First-principles data

SnGe2N4 [P2_1/m]
functional: revPBE
remark: doubtful: it includes the strain energy of another functional's geometry
energy of mixing ΔE_mix (reference states: Sn3N4 and Ge3N4, both in space group P63/m): 31.63 meV per atom